DFT results

monoclinic HfO2 in P21/c, Tc on Hf's site, net spin 0 μB at charge +3 and 1 μB at charge +2; HISS; mass-weighted structural difference ΔQ = (Σ m_i ΔR_i²)^½ between charge states +3 and +2: 2.33 amu^½ Å; max. atomic displacement, +3/+2: 0.16 Å
c-silicon, Al–vacancy pair (Al_Si–V_Si), net spin moment: 0 μB for charge +1, 1 μB for charge 0; DD-r2SCAN; mass-weighted structural difference ΔQ = (Σ m_i ΔR_i²)^½ between charge states +1 and 0: 3.08 amu^½ Å; max. atomic displacement, +1/0: 0.45 Å
4H-SiC in P63mc, Re on Si's site, on the quasi-cubic site of Si, net spin 2 μB at charge +1 and 1 μB at charge 0; HSE06 hybrid DFT; mass-weighted structural difference ΔQ = (Σ m_i ΔR_i²)^½ between charge states +1 and 0: 1.37 amu^½ Å; max. atomic displacement, +1/0: 0.09 Å
alpha-germanium, vacancy (V_Ge), net spin moment: 1 μB for charge -3, 0 μB for charge -4; DD-r2SCAN (remark: one charge would lose its carrier to a band); mass-weighted structural difference ΔQ = (Σ m_i ΔR_i²)^½ between charge states -3 and -4: 2.06 amu^½ Å; max. atomic displacement, -3/-4: 0.08 Å
wurtzite GaN in P63mc, Ru on Ga's site, net spin 1 μB at charge 0 and 2 μB at charge -1, in a metastable form at charge -1; DD-r2SCAN (remark: a lower electronic state was found); mass-weighted structural difference ΔQ = (Σ m_i ΔR_i²)^½ between charge states 0 and -1: 1.95 amu^½ Å; max. atomic displacement, 0/-1: 0.18 Å
β-silicon nitride in P63/m, No. 176, Bi-on-Si substitution (Bi_Si), net spin moment: 0 μB for charge +1, 1 μB for charge 0; DD-r2SCAN (remark: one charge is never the lowest (negative U)); mass-weighted structural difference ΔQ = (Σ m_i ΔR_i²)^½ between charge states +1 and 0: 1.29 amu^½ Å; max. atomic displacement, +1/0: 0.13 Å
alpha-quartz SiO2 in P3221, Sb on Si's site, net spin 0 μB at charge +1 and 1 μB at charge 0; HSE06 hybrid DFT; mass-weighted structural difference ΔQ = (Σ m_i ΔR_i²)^½ between charge states +1 and 0: 5.75 amu^½ Å; max. atomic displacement, +1/0: 0.71 Å